formula & symmetry & system & theory & remark & result \\
\hline
IrRh5Ni3 & P31m & on the lattice of Co5IrNi3 & LDA & - & DOS within ~0.2 eV of E_F 1.309 states/eV per atom \\
AlCaMgZn2 & I-4m2, #119 & - & r²SCAN & - & DOS within ~0.2 eV of E_F 0.461 states/eV per atom \\
AgBa2 & R-3m, #166 & - & OFR2 & - & DOS within ~0.2 eV of E_F 1.074 states/eV per atom; ⟨v_F⟩ 3.390 10⁵ m/s \\
AuLaSn & P6_3mc, #186 & - & r2SCAN+D3(BJ) & doubtful: the average over energy may be far from the value at the Fermi level itself, and can even change the other way & DOS within ~0.2 eV of E_F 0.221 states/eV per atom \\
HfNbTe6Zr & P3m1, #156 & (0001) plane strained biaxially by +1.6%, remaining dimensions unchanged & vdW-DF3-opt2 & - & DOS within ~0.2 eV of E_F 0.491 states/eV per atom \\
GeRh2Zn & P4/mmm, #123 & - & MS-PBEl & - & DOS within ~0.2 eV of E_F 0.366 states/eV per atom; ⟨v_F⟩ 4.375 10⁵ m/s \\
NWZr & P31m, #157 & - & LDA & - & DOS within ~0.2 eV of E_F 0.329 states/eV per atom \\
LaNiO3 & Imma & - & AM05 & - & DOS within ~0.2 eV of E_F 0.388 states/eV per atom \\